Computed values

compound & case & method & remark & A$_{iso}$(²⁹Si) [MHz] & ²⁹Si anisotropic hyperfine parameter b (with A∥ = a + 2b) [MHz] \\
\hline
low quartz (silica) & nearest-neighbor C$_{Si}$–H$_{i}$ pair, charge 0, spin 1/2, about C1 symmetry, nucleus: Si with 4 O at 1.60 to 1.65 Å, 2.67 Å from the atom with the most spin & r2SCAN on HSE06 geometries & this charge is never the stable one; the isotropic part lacks core polarization & -14.7 & -1.88 \\